pristine Ru(0001), reaction BuCCH → C6H9* + H* (by C-H scission; BuCCH = 1-hexyne), lateral cell area: 1.01 nm²; optB88-vdW//r²SCAN+rVV10 (remark: not checked against measurements); ΔE, separated reactants → adsorbed products: -3.21 eV
formation of Cp_ads and H_ads from CpH_ads on the Al/Sc-terminated Al3Sc(111) slab; RPBE//rev-vdW-DF2 (remark: not checked against measurements); reaction energy relative to isolated adsorbed species, without coadsorbate interactions: -0.85 eV
the reaction CH2CCH2* + O* → CH2CCH* + OH* on Mo(111); RPBE//rev-vdW-DF2 (remark: not checked against measurements); reaction energy relative to isolated adsorbed species, without coadsorbate interactions: -0.16 eV
amorphous Al2O3 with 7.2 OH per nm², reaction CoCp(CO)2 → Co(CO)2* + C5H5* (CoCp(CO)2 = dicarbonyl(cyclopentadienyl)cobalt), 1.11 nm² cell; HSE06-D3(BJ)//r²SCAN+rVV10 (remark: not checked against measurements; one patch of a glass that a learned potential made; other bonds change too; the product is barely a minimum; the slab has a lower form); ΔE, separated reactants → adsorbed products: 1.13 eV
TiN(111), with a full layer of O in the places of the next N, and H on one O in three, reaction O-H* + Ru(tmm)(CO)3 → O-Ru(CO)3(tmm·H)* (Ru(tmm)(CO)3 = tricarbonyl(trimethylenemethane)ruthenium) at a full inhibitor layer of trimethoxy(propyl)silane (bound by Si(nPr)(OMe)3 + H* → SiC5H13O2* + CH4O; 1.8 per nm²), 1.62 nm² cell; r²SCAN+rVV10 (remark: not checked against measurements); ΔE, separated reactants → adsorbed products: 0.68 eV
reaction C2H2* → 2 CH* on Mo/Si-terminated tetragonal MoSi2(110); optB88-vdW//rev-vdW-DF2 (remark: not checked against measurements); reaction energy relative to isolated adsorbed species, without coadsorbate interactions: -0.80 eV
bond scission of adsorbed SiHCl that gives SiH* and Cl* on nickel (111); RPBE//rev-vdW-DF2 (remark: not checked against measurements); reaction energy relative to isolated adsorbed species, without coadsorbate interactions: -0.30 eV
mono-Br-terminated Si(100)-(2×1) (one Br bonded to each dimer atom), etch step (*Si)2(*SiBr)SiBr + HBr(g) → (*Si)(*SiBr)SiBr2 + *SiH (HBr breaking the Si-Si back bond), lateral cell area of 1.18 nm²; r²SCAN+rVV10 (remark: not checked against measurements; other bonds change too; the product probably lies well above its usual form); reaction energy from the separated reactants to the product: 1.07 eV
amorphous SiO2 with 4.1×10¹⁴ OH/cm², reaction O-H* + HfCl4 → O-HfCl3* + HCl at a full inhibitor layer of bis(dimethylamino)dimethylsilane (bound by SiMe2(NMe2)2 + H* → SiC4H12N* + C2H7N; 2.1 per nm²), less one molecule per cell,, lateral cell area: 1.45 nm²; r²SCAN+rVV10 (remark: not checked against measurements; one patch of a glass that a learned potential made; the reference layer relaxed to a lower form; the slab has a lower form); reaction energy from the separated reactants to the separated products: -0.53 eV
*SiClI → *SiI + *Cl on NiSi2(111) (Si-terminated); optB88-vdW//rev-vdW-DF2 (remark: not checked against measurements); reaction energy relative to isolated adsorbed species, without coadsorbate interactions: -0.33 eV
bond scission of adsorbed CH2C(O)CHCCHCH that gives CH2C(O)CHCCHC* and H* on rhodium (111); optB88-vdW//rev-vdW-DF2 (remark: not checked against measurements); reaction energy relative to isolated adsorbed species, without coadsorbate interactions: 0.10 eV
bare C54-TiSi2(001), reaction Ru(dmpd)2 → C14H21Ru* + H* (by C-H scission; Ru(dmpd)2 = bis(2,4-dimethylpentadienyl)ruthenium), 1.57 nm² cell; r²SCAN+rVV10 (remark: not checked against measurements; other bonds change too; the slab has a lower form); reaction energy with the products still adsorbed and the surface annealed, referenced to the separated reactants: -2.96 eV